Within PBEsol, Re$_6$PbGeC$_2$ (space group P4/mmm, #123) is found to have a formation energy from the elements of 0.65 eV per atom.
Within MACE-MPA-0 (machine-learned potential), cobalt ditelluride (CoTe$_2$) (space group P6$_3$/mmc, #194) (remark: doubtful: it includes the strain energy of another functional's geometry) is found to have a formation energy from the elements of -0.07 eV per atom. In the lab, CoTe2 (Pnnm) shows a formation enthalpy of -19.5 kcal/mol (measured at 603-723 K, corrected to 298 K with estimated heat capacity change, emf cell).
chalcopyrite silver indium selenide was studied in LDA (remark: doubtful: it includes the strain energy of another functional's geometry), where its formation energy from the elements equals -0.35 eV per atom. In the lab, it shows a formation enthalpy of -241.8 kJ/mol.
Within PBEsol, In$_2$GaAs$_2$Sb (space group P3m1, #156) is found to have a formation energy from the elements of -0.13 eV per atom.
Cs$_2$ZrWCl$_6$ (space group P$\bar{3}$m1, #164) was studied in r²SCAN (remark: doubtful: it includes the strain energy of another functional's geometry), where its formation energy from the elements equals -1.58 eV per atom.
Within r²SCAN, Hf$_3$Nb$_3$C$_2$N$_4$ (space group C2/m, #12) (C2/m configuration, 50% heteroatomic pairs) is found to have a formation energy from the elements of -1.42 eV per atom.
Within r²SCAN, Ni$_9$Pt$_2$Co (space group P4/mmm, #123) (remark: doubtful: it includes the strain energy of another functional's geometry) is found to have a formation energy from the elements of -0.06 eV per atom.
K$_2$LiOs$_2$O$_6$ (space group R$\bar{3}$, #148) was studied in AM05, where its formation energy from the elements equals -1.33 eV per atom.
Within r²SCAN+D3(BJ), GaInO$_3$ (space group Cm, #8) is found to have a formation energy from the elements of -1.89 eV per atom.
Within PBE, ZrHf$_2$SiO$_8$ (space group P2, #3) is found to have a formation energy from the elements of -3.21 eV per atom.
ordered LuGa$_{0.5}$Al$_{0.5}$O$_3$ (space group P$\bar{6}$m2, #187) was studied in PBEsol (remark: doubtful: it includes the strain energy of another functional's geometry), where its formation energy from the elements equals -3.17 eV per atom.
Within RPBE, ordered Ge$_{1.5}$Si$_{1.5}$N$_4$ (space group R$\bar{3}$m, #166) (remark: doubtful: it includes the strain energy of another functional's geometry) is found to have a formation energy from the elements of -0.40 eV per atom.
ordered TiNiGe$_{0.5}$Si$_{0.5}$ (space group Pmn2$_1$, #31) was studied in LDA, where its formation energy from the elements equals -0.85 eV per atom.
PdPt$_5$GeSi$_5$ (space group Pmm2, #25) was studied in LAK (remark: doubtful: it includes the strain energy of another functional's geometry), where its formation energy from the elements equals -0.45 eV per atom.
LuAlS$_3$ (space group C2/m, #12) was studied in MACE-MPA-0 (machine-learned potential), where its formation energy from the elements equals -1.49 eV per atom.
Within r²SCAN+D3(BJ)-ATM, ordered Sn$_{0.5}$Ge$_{0.5}$Se$_2$ (space group P$\bar{3}$m1, #164) (remark: doubtful: it includes the strain energy of another functional's geometry) is found to have a formation energy from the elements of -0.27 eV per atom.